DFT results

We ran ωB97M-V/SMD//B3LYP-D4 on the transition state in the aqueous cleavage of the Zr-O bond of Zr(OH)3-OZr(OH)3 (a cluster model of ZrO2) by water (no further explicit waters, etchant at 1 mol/L, hydrolysis; at this point: Zr-O breaks) and found that its Zr-O Wiberg bond order (bond to the leaving group) is 0.09, its q_IAO(central Zr) is 1.81 e and its leaving O atom charge (IAO) is -0.81 e. We ran ωB97M-V/SMD//B3LYP-D4 on the transition state in the aqueous cleavage of the Zr-O bond of ZrF3-OZr(OH)3 (a cluster model of ZrO2) by water (3 further explicit waters, in pure water, hydrolysis; at this point: Zr-O breaks) and found that its Zr-O Wiberg bond order (bond to the leaving group) is 0.05. We ran ωB97M-V/SMD//B3LYP-D4 on the first transition state for Zr-O bond cleavage by F⁻ in the ZrO2 cluster model Zr(OH)2F-OZr(OH)3 in water (3 further explicit waters, etchant at 1 mol/L, a path on which the metal first binds the new group; at this point: Zr-F forms) and found that its Zr-O Wiberg bond order (bond to the leaving group) is 0.46, its q_IAO(central Zr) is 1.82 e, its leaving O atom charge (IAO) is -0.83 e and its Wiberg bond index of the forming Zr–F bond is 0.04.